r2SCAN+rVV10 predicts that MoRe2Te4 (P1) has a volume of 25.2 Å³/atom.
r2SCAN gives SrCu7F12 (Im-3) a volume of 11.9 Å³/atom.
r2SCAN predicts that Zr3Fe7B2 (No. 166) has a volume of 12.9 Å³/atom.
r2SCAN+rVV10 gives PbHgBr4 (No. 12) a volume of 32.3 Å³/atom.